Simulation summary

We ran r2SCAN ΔSCF on r2SCAN+rVV10 geometries on an O atom (bonded to H and C, and to Al of the surface; accepting an H bond from O, donating an H bond to O) of intact adsorbed MeOH on hydroxylated α-Al2O3(1-102), with 4.1 terminal OH and 4.1 bridging OH per nm² (coverage 0.82 per nm²) (remark: not checked against measurements) and found that its O 1s core-level shift relative to O bonded to H and C in gas-phase methanol is -0.57 eV, its initial-state part of the O 1s shift (relative to O bonded to H and C in gaseous MeOH) is 1.21 eV and its final-state (screening) part of the O 1s shift (relative to O bonded to H and C in gaseous MeOH) is -1.78 eV.
When the reaction GeH3C4H9(g) → GeH2C4H9* + H* (dissociative adsorption; GeH2C4H9 goes to the Ge adatom and H to the Ge rest atom) at an adatom and the nearest rest atom (bare Ge and bare Ge) on clean Ge(111)-2×2 with adatoms (1.66 nm² cell) is calculated with HSE06-D3(BJ)//r2SCAN+rVV10 (remark: not checked against measurements), the adsorption energy before reaction (negative if bound) is -0.66 eV and the ΔE_rxn from the separated reactants to the product is -1.49 eV.
When an In atom (bonded to 6 O; 3.57 Å from the defect) at an O vacancy holding two H (charge 0; as two H on metals; the missing O was bonded to 2 In and 2 Ga; nearest metals Ga at 1.8 Å, In at 2.3 Å, Ga at 2.5 Å, In at 2.6 Å and Ga at 3.5 Å) in amorphous In-Ga-O with In:Ga = 3:1 is calculated with HSE06 on r2SCAN geometries (remark: such values missed their lab check, which had only other elements; a learned potential made the glass), the ¹¹⁵In C_Q is 204 MHz.
We ran RPBE + transition-state theory with a kT/h prefactor on a single oxygen vacancy near the interface between (100)-oriented orthorhombic HfO2 and the amorphous SiO2 beneath it (5.0 Å into the amorphous SiO2 from interface 1, total charge 0, reaction: Si-Si + H2O → Si-OH + H-Si) (remark: one path at one site in one model; may include a change elsewhere in the stack; the start differs between HSE06 and r2SCAN; not checked against measurements) and found that its log10(k_f/s⁻¹) with zero-point energy correction at 125 °C is -2.3 and its log10(k_f/s⁻¹) with zero-point energy correction at 400 °C is 4.2.
When the In-Be pair (In_Ga–Be_Ga) in β-gallium(III) oxide (C2/m) (charge +1, spin 1, on the Ga site with 4 O at a mean 1.84 Å and the Ga site with 6 O at a mean 2.00 Å, about C1 symmetry) is calculated with HSE06, the total net spin on beryllium atoms is -0.01 electrons, the total net spin on gallium atoms is -0.03 electrons, the total net spin on indium atoms is 0.00 electrons and the total net spin on oxygen atoms is 2.05 electrons.
We ran PBEsol on HSE06 geometries on Ru replacing Zn (Ru_Zn) in wurtzite zinc oxide (charge 0, spin 2, about Cs symmetry, nucleus: O with 4 Zn at 1.96 to 1.98 Å, 5.0 Å from the atom with the most spin, mean of 4 alike) and found that its ¹⁷O hyperfine coupling (A_xx + A_yy + A_zz)/3 is -0.64 MHz, its uniaxial hyperfine constant b of the oxygen-17 nucleus (A∥ = a + 2b) is -0.20 MHz and its spin density integrated over the atom's Voronoi cell is 0.004 electrons.
We ran HSE06 on r2SCAN+rVV10 geometries on rock-salt ZnO with 4.17% La substitution and 2.08% compensating cation vacancies (both per cation site) (0 GPa, Zn45La2O48 quasirandom supercell, single configuration) (remark: the same calculation in r2SCAN+rVV10 missed its lab check) and found that its total energy difference with respect to the wurtzite phase is 247.2 meV per formula unit.
When atomic I adsorbed on Si-terminated MnP-type RhSi(011) (axes b < a < c) precovered with 8.2 I per nm² (periodic surface cell of 1.58 square nanometres) is calculated with r2SCAN+rVV10//rev-vdW-DF2 (remark: the same calculation in rev-vdW-DF2 missed its lab check on clean surfaces; the layer rearranges into a higher form than its reference, and a lower one may exist), the adsorption energy ΔE_ads (exothermic negative) is -1.03 eV and the adsorption energy difference from the bare surface (positive if weaker) is 1.56 eV.